Simulation summary

Q: What does r²SCAN give for ordered Fe-for-Mo substitution (1 per 16 Mo sites) in Mo in Im-3m (neutral Mo$_{15}$Fe supercell, space group Pm-3m, uniaxial tension along [100], transverse stresses relaxed) (remark: not checked against measurements; earlier instabilities weren't tested)?
A: The ideal tensile strength σ$_{ideal}$ at the first Cauchy stress maximum is 27.8 GPa, the nominal tensile strain at the stress maximum is 12.5 % and the relative change in theoretical tensile strength σ$_{th}$ vs. the pure host is -11.8 %.